Calculated properties

Formula  Symmetry  System  Theory  Remark  Result
HfC  Fm-3m, cubic  nickel hopping between interstitial positions  PBEsol on r2SCAN geometries  not checked against measurements  E_m (3D) 1.22 eV; dissolution energy of Ni at the rate-limiting saddle point (reference: bulk nickel) 6.17 eV
near-interface O vacancy complexed with 2 H atoms at o-Hf0.5Zr0.5O2(100)/a-Al2O3  -  0.0 angstroms inside the Al2O3 (amorphous) from interface 1  HSE06  one site in one model; a lower structure may be missing; the passivant doesn't stay bonded at the defect; a nearby site is lower; a lower state of another sort isn't counted; its depth differs with its charge; not checked against measurements  binding energy (positive if bound) relative to 2 separate atoms of interstitial H 6.5 Å into the orthorhombic Hf0.5Zr0.5O2 (Fermi level at the VBM of orthorhombic Hf0.5Zr0.5O2) 0.47 eV
ZnO (wurtzite), Mn content 25% of cation sites  -  stress-free, Zn36Mn12O48 SQS supercell, one configuration  HSE06  not checked against measurements; an electronic state is unsure  lattice parameter a 3.287 angstrom; c-axis lattice constant 5.262 angstrom
RuH(PF3)4(ads) on RuAl(110) with Al/Ru termination  -  -  RPBE//rev-vdW-DF2  the same calculation in rev-vdW-DF2 missed its lab check  energy of formation from Ru(s), HF(g), PH3(g) and H2(g) -6.07 eV
a 6-atom Mg cluster on Si(100)-(2×1), with one H on each dimer atom  -  lowest form found, unreacted with the surface  rev-vdW-DF2  the same calculation in r2SCAN+rVV10 missed its lab check; the intact adatom is only metastable; a larger cell may hold a lower, longer shape; rests on an intact structure that is metastable against reacting with the surface  energy gain per atom on clustering of isolated adatoms (positive if clustering is favourable) 0.24 eV; energy required to detach a single atom from the cluster onto the bare surface as an isolated adatom 0.58 eV
P at the [001] Σ17 (410) symmetric tilt GB in fcc Cu  -  substitutional at Cu site, 1.26 solute atoms/nm²  r2SCAN + Landauer transport  this method missed its lab check on pure metals' clean boundaries; may not be converged  ΔRA relative to the clean boundary 0.104 fΩ m²; area-normalized resistance 0.233 fΩ m²; mean probability of electron backscattering at the interface 21.0 %; ballistic Landauer conductance per unit area 0.8981 ×10¹⁵ S/m²
monoclinic ZrO2  P21/c  Mg on Zr's site next to Ti on Zr's site, charge -1, spin 1/2, about C1 symmetry, nucleus: O with 1 Mg at 2.17 Å and 2 Zr at 2.21 to 2.26 Å, with the most spin  r2SCAN on HSE06 geometries  this charge is never the stable one  e²qQ/h for ¹⁷O -13.5 MHz; net spin within the atom's Voronoi cell 0.785 electrons
m-HfO2  -  indium on the hafnium site adjacent to silicon on the hafnium site, charge 0, spin 1/2, about C1 symmetry, nucleus: O with 1 O at 2.10 Å and 3 Hf at 2.10 to 2.16 Å, 2.1 Å from the atom with the most spin  r2SCAN on HSE06 geometries  a lower, rearranged state exists; in a test radical the isotropic part was over 25% off the all-electron value  isotropic hyperfine interaction with the oxygen-17 nucleus -97.1 MHz; anisotropic ¹⁷O hyperfine coupling constant b (A∥ = a + 2b) -74.1 MHz
single Ni-for-Ti substitution 3.1 Å under the mixed Si–Ti termination of TiSi(210)  -  axes b < c < a  rev-vdW-DF2  this method missed its lab check on pure metals  formation energy of substitutional Ni with respect to elemental solid Ti and ferromagnetic bulk Ni 2.10 eV; energy of the impurity at this site relative to the same kind of site 5.1 Å deep (negative means more stable here) -0.05 eV
amorphous Ga-Zn oxide (Ga:Zn = 2:1)  -  Ga atom (bonded to 4 O; 2.52 Å from the defect) at an O vacancy holding one H (charge +1; as H on metal; the missing O was bonded to 2 Ga and 1 Zn; nearest metals Ga at 1.9 Å, Zn at 2.0 Å, Ga at 2.5 Å, Ga at 2.5 Å and Zn at 3.5 Å)  LAK on r2SCAN geometries  such values missed their lab check; a learned potential made the glass; includes a lasting rearrangement of the glass  ⁷¹Ga NMR quadrupolar coupling parameter C_Q 13.3 MHz
amorphous In-Ga-Zn oxide (In:Ga:Zn = 5:1:3)  -  O atom (bonded to 3 In and 1 Zn; 3.10 Å from the defect) at an O vacancy holding one H (charge +1; as H on metal; the missing O was bonded to 3 In and 1 Zn; nearest metals Zn at 1.9 Å, In at 2.1 Å, In at 2.2 Å, In at 2.8 Å and Zn at 3.0 Å)  LAK on r2SCAN geometries  such values missed their lab check; a learned potential made the glass  ¹⁷O quadrupolar coupling constant C_Q 2.30 MHz
wet-etch step in which aqueous F⁻ together with NH4⁺ breaks the Si-N bond of Si(CH3)2(NH2)-NHSiH3 (cluster model for SiCN)  -  1 M pre-complexed etchant, +3 explicit H2O, associative route  ωB97M-V/SMD//B3LYP-D4  this method missed its lab check; ωB97M-V's Si-N barriers are far below those from measured etch rates  gas-phase electronic contribution to the activation free energy at 25 °C 11.6 kJ/mol; solvation part of ΔG_act (continuum model, T = 25 °C) -2.7 kJ/mol; zero-point correction to the Gibbs free energy barrier at 25 °C 2.5 kJ/mol; thermal enthalpy component of the free energy barrier at 25 °C -1.2 kJ/mol; activation entropy term −TΔS‡ at 25 °C 56.3 kJ/mol
zinc-blende SiC  -  magnesium on the carbon site, q = 0, Mg displaced into an interstitial–vacancy-like geometry, n_def = 1 × 10²⁰ cm⁻³  HSE06 (partly with r2SCAN force constants) + T-matrix and Boltzmann transport  the same calculation in r2SCAN missed its lab check; may not be converged in the phonon mesh; from a small supercell, whose images affect the defect strongly  phonon thermal conductivity at 200 K 264 W/(m·K); phonon thermal conductivity at 400 K 147 W/(m·K); phonon thermal conductivity at 600 K 108 W/(m·K)
antipolar Pbca Hf0.5Zr0.5O2 co-doped with 6.25% Al and 3.12% Ti on the cation sublattice and charge-compensated by 1.56% vacancies on the O sublattice  -  stress-free, Zr15Hf14Al2TiO63 SQS supercell, one configuration  r2SCAN+rVV10  -  effective CN of Ti 5.2; average bond length of Ti 1.961 angstrom; effective CN of O 3.4; average bond length of O 2.114 angstrom
CoSi2  Fm-3m  Ga on Si's site  PBEsol on r2SCAN geometries  not checked against measurements  Ga impurity formation energy, referenced to bulk Ga and bulk Si 0.84 eV
bare β-Si3N4(0001)  -  band of the symmetric Si-C stretch of CH3 bonded to Si (one mode per cell) at the reacting site after the step SiMe3(NMe2) → SiMe3* + NMe2*, 1.5 nm² cell  PBEsol  such values missed their lab check in r2SCAN+rVV10; the product may have lower forms  harmonic normal-mode frequency 668 cm⁻¹
GaAlSb2  P-4m2, tetragonal  chlorine on the antimony site, alloy with ordered site occupancies  r2SCAN+rVV10 with HSE06 band edges  a further charge may be stable  most positive stable charge 2 e
gas-phase dissociation FeCpMe(CO)2 → FeMe(CO)2 + Cp  -  -  B2GP-PLYP-D3(BJ)//ωB97X-D3(BJ)  not checked against measurements; the double hybrid and the other functionals disagree; a ground state's spin is unsure; spin-contaminated  bond dissociation energy (BDE) at 0 K 4.75 eV
bare bixbyite Sc2O3(111)  -  reaction Sc(hfac)3* + 3 H* (on O) → Sc vacancy holding 3 H + Sc(hfac)3(g) at a top Sc atom (originally bonded to 5 O), 1.67 nm² cell  HSE06-D3(BJ)//r2SCAN+rVV10  not checked against measurements; a state may be metastable; crowded by its periodic images; the last uptake includes an O atom's return to its site  desorption energy of the etching product 5.00 eV
Ag  Fm-3m, cubic  interstitial nitrogen atom at the 1/2⟨110⟩ edge dislocation, Burgers vector b = 1/2⟨110⟩, ξ = ⟨112⟩, glide on (111), linear defect density of 1 per 9.9 Å  PBEsol  -  bulk value of the shortest N bond length 2.17 angstrom; q_Löwdin(N), bulk -1.18 e
dissociation of an isolated InCl2(NC4H8) molecule into InCl(NC4H8) and Cl⁻ upon capture of a free electron  -  ligand: pyrrolidino  CCSD(T)//ωB97X-D3(BJ)  not checked against measurements  thermochemical reaction threshold ΔE(0 K) 0.15 eV
Ru in place of Mo at the MoSi2(110) (tetragonal) / TiN(111) (Ti-terminated) coincidence interface  -  solute coverage 1 atom per 0.71 nm², 4:9 coincidence cell, 0.1° rotation, TiN strained 0.9% and 0.6%  RPBE  the same calculation in r2SCAN missed its lab check; an idealized interface, with no sites tried inside the TiN; the conductor would break within itself first  change in ideal work of separation per segregant atom, Rice-Wang thermodynamic model, segregant on the TiN fracture surface (negative if embrittling) 1.87 eV
hydroxylated α-Al2O3(0001) surface with 15.3 bridging OH groups per nm²  -  Ru atom (in a molecule with no bond to the surface; bonded to 7 C) of intact adsorbed tricarbonyl(1,3-cyclohexadiene)ruthenium, at a coverage of 0.73/nm²  r2SCAN on r2SCAN+rVV10 geometries  -  Q_Bader of Ru (ground state) 0.71 e; net Bader charge of the core-ionized ruthenium atom, core-hole charge included 0.34 e; screening electrons gained by the adsorbate with the core hole (Bader count, which overstates charge transfer) 0.06
Al4Sb3As  P-43m, cubic  selenium on the arsenic site, atomically ordered alloy, each species in equilibrium with its pure elemental phase  r2SCAN+rVV10 with HSE06 band edges  not checked against measurements  defect formation energy E^f for a mid-gap Fermi level -0.14 eV; ground-state defect charge for E_F − E_V = E_g/2 1 e